DFT results

bismuth vanadate (BiVO4) [#5]; HSE06; lattice constant a: 7.842 Å; lattice constant b: 5.684 Å; lattice constant c: 5.313 Å; density: 5.475 g/cm³; mean distance to the nearest neighbour: 1.769 Å; β of the conventional cell: 123.9 ° [measured: BiVO4 (pucherite, Pbcn): density 6.63 g/cm³ (calculated from unit cell, X-ray)]